Computed values

[GFN1-xTB (tight binding)] Ag5Cl3I2 in Immm, #71, biaxial ε∥ = +1%, (001) plane: mean atomic volume = 24.7 A^3/atom
[DFT (PBE)] Au2NiAg in F-43m, #216: mean atomic volume = 16.3 A^3/atom